the gas-phase ion-pair formation e⁻ + CoCl → Co⁺ + Cl⁻ + e⁻
functional: PBE0-D3(BJ)//ωB97X-D3(BJ)
remark: not checked against measurements; the double hybrid and the other functionals disagree
thermochemical threshold energy at 0 K: 7.98 eV

HfO2 (Pca21), interstitial N, in the growth that favours it most, with chemical potentials relative to the elements of -1.03 eV for N
functional: r2SCAN with HSE06 band edges
remark: a lower state may be missing; not checked against measurements
formation energy with Fermi level at valence band top (charge -3): 15.12 eV
formation energy with Fermi level in mid gap: 5.31 eV

PdGa5 (I4/mcm, #140), r2SCAN-relaxed structure
functional: PBEsol + Boltzmann transport with a constant mean free path
remark: the same calculation in r2SCAN missed its lab check; so anisotropic that a polycrystal's value can lie far from the mean
apparent carrier density from the size of the mean Hall coefficient at 295 K: 3.94 ×10²² cm⁻³
Hall mobility at 295 K per nm of mean free path: 0.914 cm²/(V s)

elementary step AlH(CH3)2I* + * → AlH(CH3)I* + CH3* on Al-terminated Al3Ti(110)
functional: harmonic transition-state theory on r2SCAN+rVV10//rev-vdW-DF2
remark: the same calculation in rev-vdW-DF2 missed its lab check on barriers; only an estimate, as no saddle converged
log10 of the backward rate constant in s⁻¹ (300 °C, per site at unit coverages): 10.3

HNEt2 adsorbed on bare C54-TiSi2(001), coverage 0.64 per nm², intact
functional: r2SCAN+rVV10
remark: the thin slab distorts; the surface is metastable, as it has a lower form
net Bader charge on the adsorbate: -0.02 e
work function change on adsorption: -0.61 eV

the gas-phase oxygen transfer CuCl + N2O → CuOCl + N2
functional: transition-state theory with Eckart tunneling on PBE0-D3(BJ)//ωB97X-D3(BJ)
remark: the same calculation in ωB97M-V missed its lab check on rates; spin-contaminated; needs a change of spin, so may be far slower
log10 of the rate constant in cm³ molecule⁻¹ s⁻¹ (100 °C, singlet path, high-pressure limit): -25.9
log10 of the rate constant in cm³ molecule⁻¹ s⁻¹ (200 °C, singlet path, high-pressure limit): -23.0
log10 of the rate constant in cm³ molecule⁻¹ s⁻¹ (300 °C, singlet path, high-pressure limit): -21.0
log10 of the rate constant in cm³ molecule⁻¹ s⁻¹ (400 °C, singlet path, high-pressure limit): -19.6

antipolar orthorhombic (Pbca) HfO2 with Gd on 6.25% of the cation sites and Ta on 6.25% of the cation sites, stress-free, one quasi-random Hf28Gd2Ta2O64 cell
functional: HSE06 on r2SCAN+rVV10 geometries
remark: not checked against measurements; 4f levels left out
highest filled level relative to the polar Pca21 phase's (aligned at the anions): -0.10 eV
lowest empty level relative to the polar Pca21 phase's (aligned at the anions): -0.11 eV

Sn-doped Si (Fd-3m, 7.7×10²⁰ cm⁻³, 1.56 at.% substitutional Sn), periodic charge-neutral doping, pristine r2SCAN lattice constants, SOC not included
functional: LAK on r2SCAN geometries
remark: not checked against measurements
number of free carriers per dopant in the host's bands: 0.00

interstitial H near the interface of HfO2/SiO2 on Si(110), 2.7 Å into the amorphous SiO2 from interface 4, the lower (110) face of Si against SiO2, bonded to 1 O at charge +1, bonded to 1 H at charge -1
functional: HSE
remark: one site in one model; the defect moves or rebonds away from this site
net spin moment (charge state -1): 0.00 μB
length of the H atom's shortest bond, to H (charge state -1): 0.746 Å
intrinsic atomic orbital (IAO) charge of the H atom (charge state -1): -0.01 e

BaPd5 (P6/mmm, #191), r2SCAN-relaxed structure
functional: r2SCAN + spin-orbit coupling
ballistic conductance per area (across the (0001) plane): 0.755 ×10¹⁵ S/m²
ballistic conductance per area (across the (10-10) plane): 0.517 ×10¹⁵ S/m²
ballistic conductance per area (across the (11-20) plane): 0.520 ×10¹⁵ S/m²
ballistic conductance per area (across the (10-11) plane): 0.721 ×10¹⁵ S/m²

gaseous Sn(OH)(OiPr), name: hydroxo(isopropoxo)tin
functional: r2SCAN-D4//ωB97X-D3(BJ)
remark: not checked against measurements
vertical ionization energy: 9.06 eV
adiabatic ionization energy: 8.61 eV
vertical electron affinity: 0.48 eV
adiabatic electron affinity: 0.71 eV
anion vertical detachment energy: 1.07 eV

wurtzite Al0.67Sc0.33N in which Be replaces 12.5% of the cations and 4.17% of the N sites are left vacant for charge compensation, zero stress, single Al26Sc16Be6N46 SQS, homogeneous polarization switching via the nonpolar h-BN-like phase
functional: r2SCAN+rVV10
remark: not checked against measurements
switching barrier: 116.6 meV per formula unit
energy of the reversed state relative to the start, with the dopants left in place: 36.2 meV per formula unit
spontaneous polarization (half the charge switched along c): 95.2 μC/cm²